Calculated properties

Ir(111) surface with a 1/4 ML (2×2) oxygen overlayer in fcc hollow sites, C atom (bonded to H, C and 2 Co, and to Ir of the surface) of intact adsorbed dicobalt hexacarbonyl tert-butylacetylene, surface coverage 0.98 nm⁻²
functional: r²SCAN on r²SCAN+rVV10 geometries
remark: at best metastable, as a reacted form is lower
net Bader charge of the carbon atom in the ground state: -0.27 e
Bader charge on C in the core-hole state, including the charge of the hole: -1.08 e
Bader electron gain ΔN of the adsorbate in response to core ionization (overestimates the transferred charge): 0.90

(10-10)-plane 180° domain wall of wz-Al$_{0.870}$La$_{0.130}$N, IDB* (zigzag) domain wall, one random supercell of 216 sites, no configurational averaging
functional: PBEsol on r²SCAN+rVV10 geometries
remark: not checked against measurements; the walls aren't all flat
domain wall energy density: 182 mJ/m²
average activation energy per unit wall area for moving a flat domain wall by one step: 510 mJ/m²

the transition state of the gas-phase protolysis SiCl(CH3)3 + CH3OH → SiCl(CH3)2(OCH3) + CH4, singlet path
functional: ωB97X-D3(BJ)
H···C separation in the nascent bond: 1.51 Å
Mayer's bond order for the nascent hydrogen-carbon bond: 0.32

hydroxylated m-ZrO$_{2}$(001), OH_br density = 7.5 nm⁻² (br = bridging), reaction O-H* + Ti(OiPr)4 → O-Ti(OiPr)3* + iPrOH (first ligand exchange), 1.07 nm² slab cell
functional: HSE06-D3(BJ)//r²SCAN+rVV10
remark: r2SCAN+rVV10 missed its lab check on barriers; crowded by its periodic images
barrier height referenced to the adsorbed state: 0.21 eV
transition-state energy relative to the separated reactants: -2.36 eV
barrier for the back reaction of the adsorbed products: 0.00 eV

O-site F in amorphous In-Zn mixed oxide ([In]:[Zn] = 1:3), O site with original O–Zn bond lengths of 1.92, 1.96, 1.99 and 2.02 Å, E$_{F}$ at the CBM, referenced to ½F$_{2}$ and ½O$_{2}$
functional: r²SCAN
remark: a learned potential made the glass; not checked against measurements; one site in one model; in a larger cell the conduction band may take its electrons; includes a lasting rearrangement of the glass
formation energy in charge state -1: 1.32 eV

Mg and Hf co-doped wurtzite Al$_{0.75}$Sc$_{0.25}$N (2.08% and 2.08% of cation sites, respectively), cell and ions relaxed to zero stress, single Al$_{34}$Sc$_{12}$HfMgN$_{48}$ SQS cell
functional: PBEsol
longitudinal acoustic velocity along c (open circuit): 8.66 km s⁻¹

isolated system of one neutral tin atom and one neutral iodine atom, lowest state found, referenced to the free atoms
functional: scalar-relativistic LDA
remark: not checked against measurements
pair interaction energy at an interatomic distance of 1.4 Å: 56.60 eV
pair interaction energy at an interatomic distance of 1.5 Å: 37.85 eV
pair interaction energy at an interatomic distance of 1.6 Å: 24.92 eV
pair interaction energy at an interatomic distance of 1.8 Å: 9.504 eV
pair interaction energy at an interatomic distance of 2 Å: 1.915 eV
pair interaction energy at an interatomic distance of 2.2 Å: -1.686 eV

reaction Ta((CH3)3CN)(N(CH3)2)3(g) + 6 Al(CH3CH(CH2)CH3)3(g) → Al3Ta(s) + 3 Al(CH3CH(CH2)CH3)2(N(CH3)2)(g) + (CH3)3CNH2(g) + 5 CH3CH(CH3)CH3(g) + 7 CH3C(CH2)CH3(g)
functional: ωB97M(2) with measured sublimation enthalpies and rev-vdW-DF2's formation energy of the solid
remark: the same calculation in ωB97M-V missed its lab check
Δ$_{r}$H(298 K): 0.15 eV

NiAs-type PtPb, Fuchs–Sondheimer p = 0, no grain-boundary scattering, averaged over orientations
functional: PBEsol + a Boltzmann size-effect model
remark: not checked against measurements; its bulk resistivity comes from a calculation that missed its lab check
resistivity of a 5 nm wide square wire at 295 K: 41.1 micro-ohm cm
resistivity of a 10 nm wide square wire at 295 K: 29.1 micro-ohm cm
resistivity of a 20 nm wide square wire at 295 K: 23.1 micro-ohm cm
resistivity of a 50 nm wide square wire at 295 K: 19.7 micro-ohm cm

ferroelectric o-phase (Pca21) ZrO$_{2}$ (001) layer between two grounded C-terminated TaC (111) contacts, 8 cation planes thick, rock-salt TaC strained to fit the film, abrupt single-domain model, polarization counted from cubic fluorite, at the interface that the polarization points toward
functional: r²SCAN+rVV10
remark: not checked against measurements; an electrode reconstructed; the film reconstructed here
distance between the film's outermost cation plane and the first electrode plane: 1.92 Å
buckling of the first electrode layer: 0.22 Å
Bader charge per unit area of the electrode half nearer the interface: -2.10 e/nm²
mean O Bader charge (outermost O sites of the film): -1.26 e
signed distance from the film's outermost cation plane to its outermost oxygen atom (outward positive): 0.69 Å

3C-SiC (space group #216), Au substitutional on Si (AuSi), neutral defect with 3 unpaired electrons
functional: PBEsol (partly with r²SCAN force constants) + T-matrix
remark: not checked against measurements; leaves out scattering by the defect's spin or reorientation; from a small supercell, whose images affect the defect strongly
resonance frequency for phonon scattering: 2.9 THz

GaN(0001) with co-adsorbed H on surrounding sites, reaction CH3* + H* → CH4(g) (recombinative desorption) at two neighbouring top atoms (Ga-CH3 and Ga-H), 0.75 ML H coverage, 1.05 nm² surface cell
functional: RPBE//r²SCAN+rVV10
remark: not checked against measurements
ΔE$_{rxn}$ (separated products): 1.44 eV
reaction energy to the adsorbed products, before desorption: 1.66 eV
energy required to desorb the gaseous product: -0.22 eV

hydroxylated α-cristobalite SiO$_{2}$(101) (single silanols, 4.9 OH/nm²), band of the bend of OH bonded to Si (the 2nd highest in wavenumber of 3 such; one mode per cell) at the reacting site after the step O-H* + HfCp(NMe2)3 → O-Hf(C5H5)(NMe2)2* + HNMe2, lateral cell size 1.6 nm²
functional: r²SCAN+rVV10
remark: not checked against measurements; the product may have lower forms
I$_{IR}$ per cell (E ⊥ surface): 1.5 km/mol

bare Mo(110) facet, reaction Co(C5H5)(CO)* → Co(C5H5)* + CO* (further dissociation; following CoCp(CO)2 → Co(C5H5)(CO)* + CO*; the grafted Co is bonded to three Mo of the surface), 1.12 nm² slab cell
functional: RPBE//r²SCAN+rVV10
remark: not checked against measurements; its electronic state is in doubt
reaction energy: 0.10 eV
ΔE$_{r}$ to the product at the lowest-energy site found: 0.12 eV

polar orthorhombic (Pca21) ZrO2 with Ce on 6.25% of the cation sites, (001) film at +1% biaxial strain, one quasi-random Zr30Ce2O64 cell, lowest unconstrained path found for polarization reversal in 32 formula units
functional: HSE06 on r²SCAN+rVV10 geometries
remark: not checked against measurements
ferroelectric switching energy barrier: 32.9 meV per formula unit

clean NiAl(110) surface, reaction Hf(NMe2)4 → C8H23HfN4* + H* (by C-H scission; Hf(NMe2)4 = tetrakis(dimethylamido)hafnium) at a full inhibitor layer of aniline (bound by aniline → C6H6N* + ½ H2; 4.3 per nm²), less one molecule per cell,, surface cell area 0.92 nm², p = 10 Pa
functional: transition-state theory on r²SCAN+rVV10
remark: not checked against measurements; a product has no bond to the surface, and might desorb; with estimated vibrations
log10 of the reverse rate constant in s⁻¹ at 250 °C: 8.0

the gas-phase reaction Ti(NEtMe)4 + H2S → Ti(NEtMe)3(SH) + HNEtMe
functional: transition-state theory on r²SCAN-D4//PBE0-D3(BJ)
remark: not checked against measurements; a lower saddle may have been missed; the barrier from the reactants' complex may be much higher
log10 of the pseudo-first-order rate constant in s⁻¹ at 100 Pa of co-reactant and 200 °C: 2.1
log10 of the pseudo-first-order rate constant in s⁻¹ at 100 Pa of co-reactant and 300 °C: 2.0
log10 of the pseudo-first-order rate constant in s⁻¹ at 100 Pa of co-reactant and 400 °C: 2.0

Nb3AsTe3 (space group P63/m), r2SCAN structure
functional: r²SCAN + SOC + Boltzmann transport with a constant mean free path
remark: the same calculation in r2SCAN missed its lab check; so anisotropic that a polycrystal's value can lie far from the mean
single-band carrier concentration at 295 K from the absolute value of the mean R$_{H}$: 0.273 ×10²² cm⁻³
Hall mobility μ$_{H}$ at 295 K per nanometer of mean free path: 4.12 cm2/V·s

bare rutile TiO2(110), etch step Cl2(g) → Cl (on 1 O) + Cl (on 1 Ti) (Cl2 breaking its Cl-Cl bond), 1.15 nm² cell
functional: r²SCAN+rVV10
remark: not checked against measurements; sensitive to the slab's thickness
E(TS) − E(adsorbed state): 0.62 eV
transition-state energy relative to the separated reactants: 0.04 eV
reverse reaction barrier: 0.78 eV
overall activation energy, taken as the largest climb from any state to a later one: 0.62 eV

isolated system of one neutral lithium atom and one neutral osmium atom, lowest-lying state found, rV(r)/(Z_1Z_2) in atomic units
functional: scalar-relativistic r²SCAN
remark: not checked against measurements
screening function φ(0.125 Å): 0.361
screening function φ(0.15 Å): 0.308
screening function φ(0.2 Å): 0.227
screening function φ(0.25 Å): 0.172
screening function φ(0.3 Å): 0.135
screening function φ(0.35 Å): 0.108

tetragonal (P42/nmc) ZrO2 with Al on 6.25% of the cation sites, Gd on 6.25% of the cation sites and compensating vacancies on 3.12% of the O sites, stress-free, one quasi-random Zr28Al2Gd2O62 cell
functional: r²SCAN+rVV10
remark: this method missed its lab check
orientationally averaged static dielectric constant, clamped cell: 32.7
minimum principal value of the static relative permittivity tensor at fixed strain: 28.3
intermediate principal low-frequency dielectric constant at constant strain, ionic plus electronic: 30.3
ε$_{max}$^S (static, largest principal value): 39.4

Co substituting for Si at the coincidence interface of B20 CoSi(001) with O-terminated α-quartz SiO2(0001), one antisite atom per 1.54 nm², matched at 8:7 surface cells, rotated by 0°, SiO2 strained by 2.9% and 1.8%
functional: r²SCAN
remark: this method missed its lab check; an idealized interface, with no sites tried inside the SiO2; the partner has distorted; the host has moments that may be an artifact; the interface was relaxed in a higher electronic state; the conductor would break within itself first; the fracture surfaces are metastable; the bare oxygen-rich face may have a lower form
Rice–Wang ΔW per antisite atom segregated to the CoSi fracture surface (negative if embrittling): -0.32 eV
change in W$_{sep}$ per unit area, antisite on the CoSi side after fracture: -0.03 J/m2

an adlayer of atomic N on Si-terminated NbSi2(10-12), 1.53 nm² cell
functional: rev-vdW-DF2
remark: the surface itself rearranges; at best metastable in rev-vdW-DF2
work function Φ at 12.4 nm⁻²: 5.02 eV
average Bader charge per adsorbate at a coverage of 12.4 nm⁻²: -1.97 e

isolated slab of 8 cation layers cleaved from bulk α-Ga$_{2}$O$_{3}$ (corundum, R-3c) along the (01-12) plane, 5.0 x 5.0 x 13.4 Å reference cell for hkl, uncovered surfaces
functional: LDA on r²SCAN+rVV10 geometries
remark: not checked against measurements
surface energy σ (mean of both faces): 1.60 J/m2
energy relative to the bulk β (C2/m) phase: 325.3 meV per cation
energy of the crystal that it was cut from relative to the bulk β (C2/m) phase: -6.1 meV per cation
magnitude of the vacuum-level offset between the two faces: 0.00 eV